Calculated properties

| compound | case | functional | remark | result |
|---|---|---|---|---|
| bare α-quartz SiO2(0001), closed by siloxane bridges | reaction ZrCl4 → ZrCl3* + Cl* (dissociative adsorption), 1.44 nm² cell | transition-state theory on r²SCAN+rVV10 | this method missed its lab check on barriers; may be largely strain | log_10 r for barrier crossing from the gas phase (r in s⁻¹ per unoccupied site, p = 1 Torr, T = 100 °C) -47.0; log_10 r for barrier crossing from the gas phase (r in s⁻¹ per unoccupied site, p = 1 Torr, T = 200 °C) -37.0; log_10 r for barrier crossing from the gas phase (r in s⁻¹ per unoccupied site, p = 1 Torr, T = 300 °C) -30.4; log_10 r for barrier crossing from the gas phase (r in s⁻¹ per unoccupied site, p = 1 Torr, T = 400 °C) -25.7; log10 of the first-order rate constant in s⁻¹ for barrier crossing from the adsorbed state at 100 °C -40.4; log10 of the first-order rate constant in s⁻¹ for barrier crossing from the adsorbed state at 200 °C -29.4 |
| amorphous Al₂O₃ with no adsorbates or capping groups | etch step CHF3(g) → CF2 (near the surface, with no covalent bond to it) + F (on 1 Al) + H (on 1 O) (CHF3 breaking its C-F bond), 1.11 nm² surface cell | transition-state theory on r²SCAN+rVV10 | not checked against measurements; one patch of a glass that a learned potential made; other bonds change too | common logarithm of the rate in s⁻¹ per empty site for crossing the barrier from the gas at 1 Torr and 25 °C 4.5; common logarithm of the rate in s⁻¹ per empty site for crossing the barrier from the gas at 1 Torr and 250 °C 3.4; common logarithm of the rate in s⁻¹ per empty site for crossing the barrier from the gas at 1 Torr and 600 °C 3.0; base-10 logarithm of the first-order rate constant in s⁻¹ for reaction of the adsorbed reactant at 25 °C 5.5; base-10 logarithm of the first-order rate constant in s⁻¹ for reaction of the adsorbed reactant at 250 °C 8.6; base-10 logarithm of the first-order rate constant in s⁻¹ for reaction of the adsorbed reactant at 600 °C 10.4 |
| clean Si(111)-(2×2) with adatoms | reaction GeH3Cl(g) → GeH3* + Cl* (dissociative adsorption; GeH3 goes to the Si rest atom and Cl to the Si adatom) at an adatom and the nearest rest atom (bare Si and bare Si), 1.54 nm² surface cell | transition-state theory on HSE06-D3(BJ)//r²SCAN+rVV10 | r2SCAN+rVV10 missed its lab check on barriers | lg(r/s⁻¹) per free surface site, gas → TS, 1 Torr, 400 °C 1.9; lg(r/s⁻¹) per free surface site, gas → TS, 1 Torr, 600 °C 2.1; lg(r/s⁻¹) per free surface site, gas → TS, 1 Torr, 800 °C 2.2; lg(r/s⁻¹) per free surface site, gas → TS, 1 Torr, 1000 °C 2.4; log₁₀ of the first-order rate constant for reaction from the adsorbed state, in s⁻¹, at 400 °C 9.0; log₁₀ of the first-order rate constant for reaction from the adsorbed state, in s⁻¹, at 600 °C 9.8 |
| pristine GaP(110) surface | etch step *GaCl2 + HCl(g) → *GaCl2-Cl + H (on 1 P), where Cl is shared with Ga (HCl splitting its H-Cl bond; once the site has reacted with 2 HCl), 1.25 nm² surface cell | transition-state theory on ωB97M-V//r²SCAN+rVV10 | not checked against measurements | log10 of the pseudo-first-order rate constant in s⁻¹ per free site, from the gas at 1 Torr and 25 °C 3.8; log10 of the pseudo-first-order rate constant in s⁻¹ per free site, from the gas at 1 Torr and 250 °C 3.3; log10 of the pseudo-first-order rate constant in s⁻¹ per free site, from the gas at 1 Torr and 600 °C 3.1; log10 of the rate constant (s⁻¹) from an intermediate at 25 °C -8.0; log10 of the rate constant (s⁻¹) from an intermediate at 250 °C 0.9; log10 of the rate constant (s⁻¹) from an intermediate at 600 °C 5.7 |
| Ge(110)-H surface | reaction GeH3SiH3(g) + H* → GeH3* + SiH4(g) (exchange with a surface group; the molecule's Ge atom gives one of its own H atoms to the leaving group, and takes the surface's) at a surface Ge atom, 1.36 nm² surface cell | transition-state theory on ωB97M-V//r²SCAN+rVV10 | not checked against measurements | lg(r/s⁻¹) per free surface site, gas → TS, 1 Torr, 300 °C -8.6; lg(r/s⁻¹) per free surface site, gas → TS, 1 Torr, 400 °C -6.9; lg(r/s⁻¹) per free surface site, gas → TS, 1 Torr, 500 °C -5.6; log₁₀ of the first-order rate constant for reaction from the adsorbed state, in s⁻¹, at 300 °C -0.4; log₁₀ of the first-order rate constant for reaction from the adsorbed state, in s⁻¹, at 400 °C 1.5; log₁₀ of the first-order rate constant for reaction from the adsorbed state, in s⁻¹, at 500 °C 3.0 |
| pristine (110) facet of rutile-phase SnO₂ | etch step *SnF + HF(g) → *SnF-F + H (on 1 O) (HF splitting its H-F bond; once the site has reacted with 1 HF), 1.29 nm² surface cell | transition-state theory on r²SCAN+rVV10 | not checked against measurements; a barrierless path may exist; a higher saddle may lie on the way; sensitive to the slab's thickness | common logarithm of the rate in s⁻¹ per empty site for crossing the barrier from the gas at 1 Torr and 600 °C 4.0; base-10 logarithm of the first-order rate constant in s⁻¹ for reaction of the adsorbed reactant at 25 °C -1.8; base-10 logarithm of the first-order rate constant in s⁻¹ for reaction of the adsorbed reactant at 250 °C 4.5; base-10 logarithm of the first-order rate constant in s⁻¹ for reaction of the adsorbed reactant at 600 °C 7.9 |
| (11-20) face of 4H-SiC terminated by hydrogen | reaction CH4(g) + H* → CH3* + H2(g) (exchange with a surface group; the two bonds swap partners) at a surface Si atom, 1.07 nm² supercell | transition-state theory on RPBE//r²SCAN+rVV10 | not checked against measurements | log_10 r for barrier crossing from the gas phase (r in s⁻¹ per unoccupied site, p = 1 Torr, T = 1100 °C) -9.8; log_10 r for barrier crossing from the gas phase (r in s⁻¹ per unoccupied site, p = 1 Torr, T = 1350 °C) -7.6; log_10 r for barrier crossing from the gas phase (r in s⁻¹ per unoccupied site, p = 1 Torr, T = 1600 °C) -5.9 |
| TiN(111) capped by a complete NH layer occupying the next N layer's sites | reaction N-H* + SiH2Cl2 → N-SiH2Cl* + HCl (first ligand exchange), 0.93 nm² surface cell | transition-state theory on RPBE//r²SCAN+rVV10 | r2SCAN+rVV10 missed its lab check on barriers; this method's largest rise lies between other states | lg(r/s⁻¹) per free surface site, gas → TS, 1 Torr, 100 °C -13.6; lg(r/s⁻¹) per free surface site, gas → TS, 1 Torr, 200 °C -10.5; lg(r/s⁻¹) per free surface site, gas → TS, 1 Torr, 300 °C -8.4; lg(r/s⁻¹) per free surface site, gas → TS, 1 Torr, 400 °C -7.0 |
| LiF (100) | ligand transfer F* + SiFCl3 → Cl* + SiF2Cl2, which hands Cl to a top Li atom (originally bonded to 5 F), 1.18 nm² surface cell | transition-state theory on RPBE//r²SCAN+rVV10 | r2SCAN+rVV10 missed its lab check on barriers; a lower path may exist; the saddle may be that of another motion | log10 of the pseudo-first-order rate constant in s⁻¹ per free site, from the gas at 1 Torr and 150 °C -14.1; log10 of the pseudo-first-order rate constant in s⁻¹ per free site, from the gas at 1 Torr and 250 °C -11.3; log10 of the pseudo-first-order rate constant in s⁻¹ per free site, from the gas at 1 Torr and 350 °C -9.3 |
| bare Cu(110) facet | reaction H2 → H* + H* (dissociative adsorption), 1.08 nm² surface cell | transition-state theory on rev-vdW-DF2//r²SCAN+rVV10 | r2SCAN+rVV10 missed its lab check on barriers | lg(r/s⁻¹) per free surface site, gas → TS, 1 Torr, 100 °C -2.0; lg(r/s⁻¹) per free surface site, gas → TS, 1 Torr, 200 °C -0.7; lg(r/s⁻¹) per free surface site, gas → TS, 1 Torr, 300 °C 0.2; lg(r/s⁻¹) per free surface site, gas → TS, 1 Torr, 400 °C 0.8 |
| (2×1) Si₀.₅Ge₀.₅(100) with one hydrogen atom chemisorbed on each atom of the surface dimers | etch step (*Ge)(*Si)(*SiH)GeH + HF(g) → (*Ge)(*Si)GeHF + *SiH2 (HF breaking the Ge-Si dimer bond), at the Ge initially bonded to H (1.54 Å), Si (2.40 Å), Si (2.46 Å) and Ge (2.44 Å), breaking its 2.46 Å bond, 1.22 nm² cell | transition-state theory on r²SCAN+rVV10 | this method missed its lab check on barriers; one random arrangement of the alloy | common logarithm of the rate in s⁻¹ per empty site for crossing the barrier from the gas at 1 Torr and 25 °C -18.4; common logarithm of the rate in s⁻¹ per empty site for crossing the barrier from the gas at 1 Torr and 250 °C -9.0; common logarithm of the rate in s⁻¹ per empty site for crossing the barrier from the gas at 1 Torr and 600 °C -3.9; base-10 logarithm of the first-order rate constant in s⁻¹ for reaction of the adsorbed reactant at 25 °C -12.8; base-10 logarithm of the first-order rate constant in s⁻¹ for reaction of the adsorbed reactant at 250 °C -2.0 |
| zb-ZnS(110), bare | etch step SF4(g) → F (on 1 Zn) + SF3 (on 1 S and 1 Zn) (SF4 breaking its S-F bond), 1.22 nm² surface cell | transition-state theory on r²SCAN+rVV10 | not checked against measurements | log10 of the pseudo-first-order rate constant in s⁻¹ per free site, from the gas at 1 Torr and 25 °C -8.5; log10 of the pseudo-first-order rate constant in s⁻¹ per free site, from the gas at 1 Torr and 250 °C -4.3; log10 of the pseudo-first-order rate constant in s⁻¹ per free site, from the gas at 1 Torr and 600 °C -1.9; log10 of the first-order rate constant in s⁻¹ for reaction of the adsorbed reactant at 25 °C -8.2; log10 of the first-order rate constant in s⁻¹ for reaction of the adsorbed reactant at 250 °C 0.6; log10 of the first-order rate constant in s⁻¹ for reaction of the adsorbed reactant at 600 °C 5.3 |
| (-111) surface of monoclinic ZrO₂, hydroxylated with 4.5 bridging OH per nm² | reaction O-Zr(OtBu)3* + H2O → O-Zr(OH)(OtBu)2* + tBuOH (co-reactant's ligand exchange; following O-H* + Zr(OtBu)4 → O-Zr(OtBu)3* + tBuOH; the grafted Zr is bonded to two O of the surface), 1.33 nm² supercell | transition-state theory on rev-vdW-DF2//r²SCAN+rVV10 | r2SCAN+rVV10 missed its lab check on barriers; a higher saddle may lie on the way; the barrier may be largely the molecule's release from another site | log_10 r for barrier crossing from the gas phase (r in s⁻¹ per unoccupied site, p = 1 Torr, T = 200 °C) 3.0; log_10 r for barrier crossing from the gas phase (r in s⁻¹ per unoccupied site, p = 1 Torr, T = 300 °C) 2.8; log_10 r for barrier crossing from the gas phase (r in s⁻¹ per unoccupied site, p = 1 Torr, T = 400 °C) 2.6; log10 of the first-order rate constant in s⁻¹ for barrier crossing from the adsorbed state at 100 °C 0.6; log10 of the first-order rate constant in s⁻¹ for barrier crossing from the adsorbed state at 200 °C 3.1; log10 of the first-order rate constant in s⁻¹ for barrier crossing from the adsorbed state at 300 °C 4.8 |
| clean InAs(110) | etch step CH3Cl(g) → CH3 (on 1 As) + Cl (on 1 In) (CH3Cl breaking its C-Cl bond), 1.57 nm² surface cell | transition-state theory on rev-vdW-DF2//r²SCAN+rVV10 | not checked against measurements | common logarithm of the rate in s⁻¹ per empty site for crossing the barrier from the gas at 1 Torr and 25 °C 0.4; common logarithm of the rate in s⁻¹ per empty site for crossing the barrier from the gas at 1 Torr and 250 °C 1.1; common logarithm of the rate in s⁻¹ per empty site for crossing the barrier from the gas at 1 Torr and 600 °C 1.8; base-10 logarithm of the first-order rate constant in s⁻¹ for reaction of the adsorbed reactant at 25 °C 3.1; base-10 logarithm of the first-order rate constant in s⁻¹ for reaction of the adsorbed reactant at 250 °C 6.8; base-10 logarithm of the first-order rate constant in s⁻¹ for reaction of the adsorbed reactant at 600 °C 8.8 |
| Si₃N₄ (amorphous, surface F: 4.3 nm⁻², surface NH: 4.3 nm⁻²) | etch step (*N)2(*NH)SiF + HF(g) → (*N)2SiF2···*NH2 (HF adding across the Si-N back bond (to *NH)), at the Si initially bonded to F (1.59 Å) and three N (1.69, 1.80 and 1.84 Å), 1.16 nm² cell | transition-state theory on r²SCAN+rVV10 | this method missed its lab check on barriers; its edge-sharing tetrahedra may be unusually reactive; one patch of a glass that a learned potential made; one site of one small amorphous model; the surface is metastable, as it has a lower form | common logarithm of the rate in s⁻¹ per empty site for crossing the barrier from the gas at 1 Torr and 25 °C -17.4; common logarithm of the rate in s⁻¹ per empty site for crossing the barrier from the gas at 1 Torr and 250 °C -8.9; common logarithm of the rate in s⁻¹ per empty site for crossing the barrier from the gas at 1 Torr and 600 °C -4.4; base-10 logarithm of the first-order rate constant in s⁻¹ for reaction of the adsorbed reactant at 25 °C -15.5; base-10 logarithm of the first-order rate constant in s⁻¹ for reaction of the adsorbed reactant at 250 °C -3.8; base-10 logarithm of the first-order rate constant in s⁻¹ for reaction of the adsorbed reactant at 600 °C 2.5 |
| otherwise H-terminated Ge(001)-(2×1) | reaction Si2H6(g) → SiH3* + SiH3* (dissociative adsorption; SiH3 goes to the Ge atom and SiH3 to the Sn atom) at neighbouring atoms of two dimers in one row (bare Ge and bare Sn), 2.56 nm² surface cell | transition-state theory on RPBE//r²SCAN+rVV10 | r2SCAN+rVV10 missed its lab check on barriers; a lower path may exist | lg(r/s⁻¹) per free surface site, gas → TS, 1 Torr, 300 °C -8.1; lg(r/s⁻¹) per free surface site, gas → TS, 1 Torr, 400 °C -6.7; lg(r/s⁻¹) per free surface site, gas → TS, 1 Torr, 500 °C -5.7 |
| Mo₂N(001) (β phase, bare surface) | etch step CH3F(g) → CH3 (on 1 Mo) + F (on 1 Mo) (CH3F breaking its C-F bond), 1.44 nm² surface cell | transition-state theory on r²SCAN+rVV10 | not checked against measurements; its electronic state is in doubt; r2SCAN+rVV10's magnetism here may be an artefact; the surface is metastable, as it has a lower form | log10 of the pseudo-first-order rate constant in s⁻¹ per free site, from the gas at 1 Torr and 25 °C 0.6; log10 of the pseudo-first-order rate constant in s⁻¹ per free site, from the gas at 1 Torr and 250 °C 1.8; log10 of the pseudo-first-order rate constant in s⁻¹ per free site, from the gas at 1 Torr and 600 °C 2.7; log10 of the first-order rate constant in s⁻¹ for reaction of the adsorbed reactant at 25 °C 2.2; log10 of the first-order rate constant in s⁻¹ for reaction of the adsorbed reactant at 250 °C 7.1; log10 of the first-order rate constant in s⁻¹ for reaction of the adsorbed reactant at 600 °C 9.8 |
| monolayer WS₂ sheet | etch step O3(g) → O (on 1 S) + O2 (near the surface, with no covalent bond to it) (O3 breaking its O-O bond), 1.39 nm² surface cell | transition-state theory on rev-vdW-DF2//r²SCAN+rVV10 | not checked against measurements; a spin crossing wasn't calculated | log10 of the pseudo-first-order rate constant in s⁻¹ per free site, from the gas at 1 Torr and 25 °C -4.4; log10 of the pseudo-first-order rate constant in s⁻¹ per free site, from the gas at 1 Torr and 250 °C -1.2; log10 of the pseudo-first-order rate constant in s⁻¹ per free site, from the gas at 1 Torr and 600 °C 0.7; log10 of the first-order rate constant in s⁻¹ for reaction of the adsorbed reactant at 25 °C 2.5; log10 of the first-order rate constant in s⁻¹ for reaction of the adsorbed reactant at 250 °C 6.9 |
| hydroxylated anatase TiO₂(001), with 4.7 terminal OH per nm² | etch step *Ti + *OH + HCl(g) → *Ti-Cl + H2O(g) (HCl turning OH into H2O), 1.28 nm² surface cell | transition-state theory on ωB97M-V//r²SCAN+rVV10 | not checked against measurements; the products lie above the transition state | log10 of the pseudo-first-order rate constant in s⁻¹ per free site, from the gas at 1 Torr and 25 °C -0.6; log10 of the pseudo-first-order rate constant in s⁻¹ per free site, from the gas at 1 Torr and 250 °C 0.4; log10 of the pseudo-first-order rate constant in s⁻¹ per free site, from the gas at 1 Torr and 600 °C 0.9; log10 of the first-order rate constant in s⁻¹ for reaction of the adsorbed reactant at 25 °C 3.5; log10 of the first-order rate constant in s⁻¹ for reaction of the adsorbed reactant at 250 °C 7.1; log10 of the first-order rate constant in s⁻¹ for reaction of the adsorbed reactant at 600 °C 8.9 |
| bare Al(111) facet | reaction SiCl4 → SiCl3* + Cl* (dissociative adsorption), 1.10 nm² surface cell | transition-state theory on RPBE//r²SCAN+rVV10 | r2SCAN+rVV10 missed its lab check on barriers | lg(r/s⁻¹) per free surface site, gas → TS, 1 Torr, 100 °C -15.2; lg(r/s⁻¹) per free surface site, gas → TS, 1 Torr, 200 °C -11.5; lg(r/s⁻¹) per free surface site, gas → TS, 1 Torr, 300 °C -9.1; lg(r/s⁻¹) per free surface site, gas → TS, 1 Torr, 400 °C -7.4 |
| diamond(100)-(2×1) with H on both atoms of every dimer, one each | etch step H2O2(g) → H2O (near the surface, with no covalent bond to it) + O (on a further C and a further H), with the surface's C-H parted (the first reaction of H2O2 near the C-C back bond of (*C)2(*CH)CH), 1.01 nm² surface cell | transition-state theory on r²SCAN+rVV10 | this method missed its lab check on barriers; another bond may react more easily; its electronic state is in doubt | log10 of the pseudo-first-order rate constant in s⁻¹ per free site, from the gas at 1 Torr and 25 °C -17.2; log10 of the pseudo-first-order rate constant in s⁻¹ per free site, from the gas at 1 Torr and 250 °C -8.5; log10 of the pseudo-first-order rate constant in s⁻¹ per free site, from the gas at 1 Torr and 600 °C -3.7; log10 of the first-order rate constant in s⁻¹ for reaction of the adsorbed reactant at 25 °C -10.9; log10 of the first-order rate constant in s⁻¹ for reaction of the adsorbed reactant at 250 °C -1.1 |